Calculated properties

Task: estimate the PBEsol result for S on O's site next to a vacancy of O in anatase TiO2 (space group I41/amd) (in the lowest form on its migration path) (remark: a rival form or path lies close; not checked against measurements).
Answer: lowest principal value of the elastic dipole (positive if it expands the crystal) (charge +2, Fermi level at the valence band top) 9.0 eV, middle principal value of the elastic dipole (positive if it expands the crystal) (charge +2, Fermi level at the valence band top) 13.8 eV and highest principal value of the elastic dipole (positive if it expands the crystal) (charge +2, Fermi level at the valence band top) 16.6 eV

Q: What does r2SCAN give for silver atom replacing aluminum at the Σ3 [1-10](112) symmetric tilt grain boundary in RhAl of CsCl type (substituting on the most compressed Al site, one solute atom per 0.87 nm²) (remark: not checked against measurements)?
A: The segregation energy from a substitutional site in bulk RhAl (negative if bound) is 0.18 eV.

Task: estimate the HSE06-D3(BJ)//r2SCAN+rVV10 result for the reaction O-AlH2(NMe3)* + NH3 → O-AlH(NH2)(NMe3)* + H2 (co-reactant's ligand exchange; following O-H* + AlH3(NMe3) → O-AlH2(NMe3)* + H2; the grafted Al is bonded to one O of the surface) on OH-terminated α-cristobalite SiO2(101) with 4.9 OH nm⁻² as single silanols (1.63 nm² cell) (remark: not checked against measurements).
Answer: adsorption energy before reaction (negative if bound) -0.61 eV, reaction energy (from the separated reactants to the separated products) -0.85 eV, reaction energy (from the separated reactants to the adsorbed products, before desorption) -0.94 eV and desorption energy of the gaseous product 0.09 eV

Q: What does DD-RSH-CAM give for Se_O in α-gallium oxide?
A: The distance from the Se atom to its nearest neighbour, O (charge +6) is 1.67 Å, the displacement of the Se atom from the lattice site (charge +6) is 1.26 Å, the distance from the Se atom to its nearest neighbour, O (charge +5) is 1.68 Å, the displacement of the Se atom from the lattice site (charge +5) is 1.39 Å, the distance from the Se atom to its nearest neighbour, O (charge +4) is 1.73 Å and the displacement of the Se atom from the lattice site (charge +4) is 1.38 Å.

Task: estimate the HSE06 ΔSCF result for an Al atom (bonded to 4 O at 1.78 to 1.91 Å and 1 Al at 2.75 Å; 1.8 Å from the defect's centre; 4.0 Å into the amorphous Al2O3 from the interface) at an O vacancy (charge 0; 2.6 Å into the amorphous Al2O3 from the interface) in a stack of non-crystalline Al2O3 on the (-201) plane of beta-phase Ga2O3 (remark: atoms' shifts narrowly missed their lab check; one small model of the interface; the glass has partly ordered; the frozen core made Al's shifts 12% off in test molecules).
Answer: core-level Al 2p binding-energy shift (relative to the same atom without the defect) -0.27 eV

Task: estimate the harmonic transition-state theory on r2SCAN+rVV10//rev-vdW-DF2 result for the reaction Si2H6* → 2 SiH3* on Ni/Si-terminated NiSi(010) (axes b < a < c) (remark: the same calculation in rev-vdW-DF2 missed its lab check on barriers; a pose with a barely broken bond is lower).
Answer: log10 of the backward rate constant in s⁻¹ (300 °C, per site at unit coverages) 5.1

Q: What does ωB97X-D3(BJ) give for gaseous SbCl3(NHMe2)⁺ (doublet, in loosely held pieces, cation of: trichloro(dimethylamine)antimony)?
A: The Hirshfeld charge on the Sb atom is 0.60 e, the least positive Hirshfeld charge on one Cl atom is -0.14 e, the most positive Hirshfeld charge on one Cl atom is -0.13 e, the Hirshfeld spin population on the Sb atom is 0.00, the lowest Hirshfeld spin population on one Cl atom is 0.00 and the highest Hirshfeld spin population on one Cl atom is 0.01.

Q: What does r2SCAN+rVV10 give for the Mg cluster of 4 atoms on the hydroxylated α-Al2O3(0001) surface, with 15.3 bridging OH per nm² (lowest form found, unreacted with the surface) (remark: this method missed its lab check; may include a change of the surface itself)?
A: The binding energy per atom against isolated adatoms (positive if bound) is 0.39 eV, the energy to detach one atom as an isolated adatom is 0.76 eV, the energy per atom relative to the bulk metal is 0.90 eV, the binding energy per atom against free atoms (positive if bound) is 0.92 eV and the energy to split into adsorbed clusters of 2 and 2 atoms is 1.69 eV.

Q: What does r2SCAN give for an In atom (bonded to 5 O and 1 H; to 6 O without the defect; 1.87 Å from the defect) at an O vacancy holding one H (charge +1; as H on metal; the missing O was bonded to 3 In; nearest metals In at 1.7 Å, In at 2.0 Å, In at 3.3 Å, Zn at 3.5 Å and In at 3.6 Å) in amorphous oxide of In and Zn in the atomic ratio 2:1 (remark: not checked against measurements; a learned potential made the glass; includes a lasting rearrangement of the glass; without the cell's charged background, about 0.2 eV higher per unit of positive charge; with the core hole its sign may differ)?
A: The initial-state In 1s binding-energy shift (relative to its element's mean in the defect-free film) is 0.04 eV and the initial-state In 1s binding-energy shift (relative to the same atom without the defect) is 0.11 eV.

Q: What does DD-r2SCAN give for an In_Hf-Ti_Hf pair in monoclinic hafnium oxide (space group No. 14) (in its lowest form at each charge) (remark: the pair may not be bound; the supercell may bias an open shell's anisotropy; not checked against measurements)?
A: The slope of the formation energy with tensile biaxial strain in the (001) plane (charge -2, Fermi level at the valence band top) is -56 meV/% and the slope of the formation energy with tensile strain under uniaxial stress along [100] (charge -2, Fermi level at the valence band top) is -95 meV/%.

Q: What does HISS give for nitrogen vacancy near the Si2N2O/Si(001) interface (2.4 Å into the amorphous Si2N2O from interface 1, at a site bonded to 3 Si) (remark: one site in one model; one charge is only metastable; the defect moves or rebonds away from this site; the same calculation in HSE06 missed its lab check)?
A: The transition level above valence band of Si (+1/0) is 1.91 eV and the transition level above valence band of Si (+1/-1) is 1.50 eV.

Q: What does r2SCAN give for N on Si's site near the interface of SiO2 on Si(001) (model 2) (0.8 Å into the amorphous SiO2 from interface 1) (remark: one site in one model; one charge is only metastable; includes a wider rearrangement of the stack; its rebonding leaves an atom further out short of a bond; its depth differs with its charge; the same calculation in HSE06 missed its lab check)?
A: The transition level above valence band of Si (+1/0) is 1.35 eV.

Task: estimate the rev-vdW-DF2 result for the H_Co defect 1.9 Å beneath the Co/Si-terminated (110) surface of CoSi2 (H sits at the side of the vacancy, whose formation is included).
Answer: height of H above the clean surface's top atoms -1.66 Å, displacement of H from the lattice site 0.95 Å, distance from H to the nearest Si 1.72 Å, Bader charge of H -0.64 e and largest displacement of a host atom 0.11 Å

Task: estimate the rev-vdW-DF2 result for TaH3(NH3)Cp2 adsorbed on N-terminated ε-TaN(10-11) (remark: this method missed its lab check; an adsorbate's ring lies on the surface, and has nearly left its metal; some starts fell apart, so it may be short-lived).
Answer: formation energy (against Ta(s), CH4(g), NH3(g) and H2(g)) 7.26 eV

Q: What does ωB97M-V/SMD//B3LYP-D4 give for TS3 of the aqueous SiF3-N(SiH3)2 + OH⁻ reaction (Si–N cleavage, cluster model of SiN_x) (4 further explicit waters, etchant at 1 mol/L, associative path; at this point: Si-N breaks and 2 H transfers)?
A: The Si-N Wiberg bond order (bond to the leaving group) is 0.47, the intrinsic atomic orbital charge on the central Si is 1.98 e and the intrinsic atomic orbital charge on the leaving N is -1.20 e.

Q: What does LAK with a full core hole on r2SCAN geometries give for an O atom (neighbours In at 2.06 Å (which has 5 O), In at 2.07 Å (5 O), In at 2.07 Å (6 O); 2.51 Å from the defect) at an O vacancy (charge 0; the missing O was bonded to 4 In; nearest metals In at 1.9 Å, In at 2.0 Å, In at 2.4 Å, In at 2.5 Å and In at 3.6 Å) in am-In2O3 (1 eV broadening, energy scale calibrated to ZnO's measured peak) (remark: not checked against measurements; a learned potential made the glass; it may ionize in a larger cell)?
A: The peak cross-section of the O K-edge absorption (1st of 4 peaks) is 0.82 Mb, the peak cross-section of the O K-edge absorption (2nd of 4 peaks) is 0.72 Mb, the peak cross-section of the O K-edge absorption (3rd of 4 peaks) is 0.69 Mb and the peak cross-section of the O K-edge absorption (4th of 4 peaks) is 0.33 Mb.

Q: What does r2SCAN give for Hf at the coincidence interface of Cu(111) with Ti-terminated TiN(111) (one solute atom per 0.66 nm², matched at 4:3 surface cells, rotated by 30°, TiN strained by -2.4% and -2.4%) (remark: this method missed its lab check; an idealized interface, with no sites tried inside the TiN; the conductor would break within itself first)?
A: The Rice-Wang change in the work of separation per solute atom (negative if embrittling) (solute on the TiN fracture surface) is 1.01 eV and the change in the work of separation per area (solute on the TiN fracture surface) is 0.24 J/m².

Task: estimate the r2SCAN result for an O atom (bonded to 3 In and 1 Ga; 3.51 Å from the defect) at interstitial H (charge -1; as H on metal; nearest metals Ga at 1.5 Å, Ga at 2.5 Å, Ga at 2.7 Å, In at 2.9 Å and In at 3.2 Å) in amorphous phase of In-Ga-Zn-O with 2:3:1 cation stoichiometry (remark: not checked against measurements; a learned potential made the glass; usually not the lowest form at this charge; without the cell's charged background, about 0.2 eV higher per unit of positive charge; with the core hole its sign may differ).
Answer: initial-state O 1s binding-energy shift (relative to its element's mean in the defect-free film) -0.36 eV and initial-state O 1s binding-energy shift (relative to the same atom without the defect) -0.21 eV

Q: What does ωB97M-V/SMD//B3LYP-D4 give for acidic Ga–N hydrolysis (cluster: GaF2(H2O)-NHGa(OH)2(H2O), model for: GaN, etchant: aq. H3O⁺) (3 further explicit waters, etchant at 1 mol/L, hydrolysis) (remark: this method missed its lab check; the change with temperature is unreliable; the metal has fewer neighbors than in many solids, so may react far more easily than its film; the metal may hold too few waters; ωB97M-V's barriers on metals are below measured ones; forms with a further bridge, which can be much lower, were left out)?
A: The Gibbs energy barrier at 80 °C (largest rise from the reactants or any minimum reached first) is 80.8 kJ/mol, the log10 of the Eyring rate per bond in s⁻¹ (80 °C, 1 mol/L of etchant) is 0.9, the Gibbs energy barrier at 160 °C (largest rise from the reactants or any minimum reached first) is 82.6 kJ/mol and the log10 of the Eyring rate per bond in s⁻¹ (160 °C, 1 mol/L of etchant) is 3.0.

Task: estimate the HSE06 result for a Mg_Al-V_Al pair in wurtzite aluminum nitride (space group No. 186) (charge 0, spin 1, about Cs symmetry, nucleus: Al with 4 N at 1.87 to 1.88 Å, 5.11 Å from the atom with the most spin, mean of 2 alike) (remark: the ground state is unsure; may be spin-contaminated; the isotropic part lacks core polarization).
Answer: isotropic ²⁷Al hyperfine coupling a -14.5 MHz and axial ²⁷Al hyperfine coupling b (A∥ = a + 2b) 0.68 MHz

Task: estimate the PBEsol on HSE06 geometries result for B on Si's site next to O on N's site in Si2N2O (space group Cmc21) (charge -1, spin 1/2, about C1 symmetry, nucleus: Si with 1 O at 1.61 Å and 3 N at 1.73 to 1.74 Å, 2.74 Å from the atom with the most spin) (remark: this charge is never the stable one; the isotropic part lacks core polarization).
Answer: isotropic ²⁹Si hyperfine coupling a -22.6 MHz and axial ²⁹Si hyperfine coupling b (A∥ = a + 2b) -0.91 MHz

Q: What does transition-state theory on HSE06-D3(BJ)//r2SCAN+rVV10 give for the reaction Al-N-H* + AlMe3 → Al-N-AlMe2* + CH4 (next cycle's ligand exchange; following N-H* + AlMe3 → N-AlMe2* + CH4 and then N-AlMe2* + NH3 → N-AlMe(NH2)* + CH4 and then N-AlMe(NH2)* + NH3 → N-Al(NH2)2* + CH4; the grafted Al is bonded to one N and two NH2 of the surface) on β-Si3N4(0001) with 6.0 NH2 and 6.0 NH per nm² (1.50 nm² cell) (remark: r2SCAN+rVV10 missed its lab check on barriers; other bonds change too)?
A: The log10 of the rate of crossing the barrier in s⁻¹ (from the gas at 1 Torr, per free site, 400 °C) is 4.5, the log10 of the rate constant of crossing the barrier in s⁻¹ (from the adsorbed state, 100 °C) is -1.8, the log10 of the rate constant of crossing the barrier in s⁻¹ (from the adsorbed state, 200 °C) is 1.2, the log10 of the rate constant of crossing the barrier in s⁻¹ (from the adsorbed state, 300 °C) is 3.2 and the log10 of the rate constant of crossing the barrier in s⁻¹ (from the adsorbed state, 400 °C) is 4.6.

Task: estimate the HSE06 result for a Ga_Zr-N_O pair in m-zirconia (charge +3, spin 1/2, on the O site with 3 Zr at a mean 2.09 Å, about C1 symmetry, nucleus: Zr with 7 O at 2.07 to 2.31 Å, 3.26 Å from the atom with the most spin).
Answer: quadrupole coupling eQVzz/h of ⁹¹Zr -45.8 MHz, field-gradient asymmetry η 0.13, net spin on the atom (in its Voronoi cell) 0.012 electrons, net s spin on the atom (in its PAW sphere) 0.003 electrons, net p spin on the atom (in its PAW sphere) 0.002 electrons and net d spin on the atom (in its PAW sphere) 0.006 electrons

Task: estimate the r2SCAN-D4//ωB97X-D3(BJ) result for the reactant complex (RC) of the protolysis Hf(CH3O)(NH2)3(g) + NH3(g) → Hf(NH2)4(g) + CH3OH(g) (singlet) (remark: not checked against measurements).
Answer: enthalpy at 298 K relative to the separated reactants -52.6 kJ/mol